Calculated properties

crystal, space group, functional, remark, result
triclinic Pd4PtIrGe8, P-1, DFT (r2SCAN), -, density 9.746 g/cm3; average nearest-neighbor distance 2.503 Å; a-axis lattice constant 6.370 Å; unit-cell parameter b 6.801 Å; cell parameter along the c axis 6.848 Å; mean bond length at the Pt site for 6-fold coordination 2.532 Å
orthorhombic Sr3BaSeTe3, Amm2, DFT (r2SCAN), -, density 4.765 g/cm3; average nearest-neighbor distance 3.290 Å; a-axis lattice constant 4.724 Å; unit-cell parameter b 13.43 Å; cell parameter along the c axis 9.467 Å; mean bond length at the Ba site for 6-fold coordination 3.407 Å
Zr2TiPt2Ni, P21/m, DFT-PBEsol, -, density 11.07 g/cm3; average nearest-neighbor distance 2.641 Å; a-axis lattice constant 5.214 Å; unit-cell parameter b 4.219 Å; cell parameter along the c axis 9.271 Å; β (conventional cell) 93.03 degrees
trigonal ReLiNaI6, P312, r²SCAN+rVV10, not the ground state, density 5.151 g/cm3; average nearest-neighbor distance 2.808 Å; a-axis lattice constant 7.291 Å; cell parameter along the c axis 6.845 Å; mean bond length at the Li site for 6-fold coordination 2.957 Å; mean bond length at the Na site for 6-fold coordination 3.086 Å
Sn2CdTeS2, Cmcm, DFT (r2SCAN), -, density 5.611 g/cm3; average nearest-neighbor distance 2.647 Å; a-axis lattice constant 6.078 Å; unit-cell parameter b 17.40 Å; cell parameter along the c axis 6.063 Å; mean bond length at the S site for 6-fold coordination 2.957 Å
tetragonal GaCo2Y2, P4/mbm, DFT-PBEsol, -, density 6.844 g/cm3; average nearest-neighbor distance 2.519 Å; a-axis lattice constant 6.697 Å; cell parameter along the c axis 3.954 Å; mean bond length at the Ga site for 4-fold coordination 2.681 Å
orthorhombic PdCo, Pmma, DFT-PBEsol, -, density 10.83 g/cm3; average nearest-neighbor distance 2.560 Å; mean bond length at the Co site for 12-fold coordination 2.610 Å; mean bond length at the Pd site for 12-fold coordination 2.625 Å
cubic TiZrSr2O6, Fm-3m, DFT-PBEsol, -, density 5.275 g/cm3; average nearest-neighbor distance 2.137 Å; a-axis lattice constant 8.024 Å; mean bond length at the Sr site for 12-fold coordination 2.838 Å